Computed values

tetragonal YB2C2 (I4/mcm, #140)
functional: HISS
density of states within about 0.4 eV of the Fermi energy: 0.143 states/eV per atom

monoclinic Pd3Ag2Sn (P2/m, #10), (0 0 1) face, t_film = 13.9 Å
functional: rev-vdW-DF2
remark: doubtful: it includes the strain energy of another functional's geometry
surface energy γ: 1.0 J/m2

cubic ordered Be3Cd0.5Hg0.5S4 (F-43m, #216)
functional: SCAN0
mean atomic volume: 17 A^3/atom

monoclinic W3ReSSe7 (Pm, #6)
functional: LDA
remark: doubtful: it includes the strain energy of another functional's geometry
ΔE_f: -0.5 eV/atom

tetragonal Nb2MoSi2 (P4/mbm, #127), neutral Nb-on-Mo antisite (NbMo), 30-atom cell, μ_i = μ_i(pure element)
functional: LDA
remark: doubtful: it includes the strain energy of another functional's geometry
energy of formation: -0.5 eV

monoclinic Sr2CaAg2Al7 (C2/m, #12), Cd dopant on an Al site (CdAl) (6-fold site), 1 in every 21 substituted
functional: r2SCAN+SOC
density of states within about 0.4 eV of the Fermi energy: 0.384 states/eV per atom

triclinic ordered Mg4.5Cd0.5Au3 (P1, #1), dopant pair: middle
functional: HSE06
remark: doubtful: it includes the strain energy of another functional's geometry
pair interaction energy (negative = attractive): 0.075 eV

MnAuCuAl (F-43m), (110) surface, 6.5 Å film
functional: LDA
remark: doubtful
spin polarization near E_F: -29.54 %

K2ThAu2Te4 (C2/m), (100) surface, 8.1 Å film
functional: r2SCAN
surface energy γ: 0.2 J/m2

Ti2AgCu3 (P3m1), Zn substituting for Ag, 1 in 9
functional: r2SCAN
remark: doubtful: the cell may not be fully relaxed
density of states within about 0.4 eV of the Fermi energy: 0.720 states/eV per atom

D019 WIr3 (P6_3/mmc, #194)
functional: TM
remark: doubtful: it includes the strain energy of another functional's geometry
ΔE_f: -0.3 eV/atom

monoclinic ordered PbCdSn2Te0.5S3.5 (Cm, #8)
functional: PBEsol
average nearest-neighbor distance around Te (CN = 6): 3.040 Å
average nearest-neighbor distance around S (CN = 6): 2.907 Å